When magnesite (MgCO$_{3}$) (at 5 GPa) is calculated with HSE06+BSE, the exciton binding energy (lowest direct state) is 3.317 eV, the energy of the first bright exciton is 5.768 eV and the refractive index at 589 nm including excitonic effects is 1.713. Experimentally, MgCO3 (magnesite, R-3c) at ambient pressure has a refractive index of 1.65 (orientation-averaged, visible, relative to air).